r²SCAN+rVV10 run on methylated a-SiO₂ slab modeling SiOCH, bearing 2.8 Si-CH₃ groups and 1.4 OH groups per nm², H2 adsorbed on a full inhibitor layer of (diethylamino)trimethylsilane (bound by SiMe3(NEt2) + H* → SiC3H9* + C4H11N; 0.7 per nm²), 1.45 nm² cell (remark: one patch of a glass that a learned potential made; the slab may have a lower form) finished: change in the cell's dipole moment on adsorption (positive if its positive end points outward) = 0.00 e Å, zero-point correction to the adsorption energy = 0.05 eV, harmonic entropy of adsorption (250 °C, 1 bar) = -72 J/(mol K)
r²SCAN+rVV10 run on amorphous Al2O3 with 7.2 OH per nm², WF6 adsorbed, 1.11 nm² cell (remark: includes a surface proton's move; one patch of a glass that a learned potential made; the slab has a lower form) finished: change in the cell's dipole moment on adsorption (positive if its positive end points outward) = -0.67 e Å, zero-point correction to the adsorption energy = 0.11 eV, harmonic entropy of adsorption (250 °C, 1 bar) = -204 J/(mol K)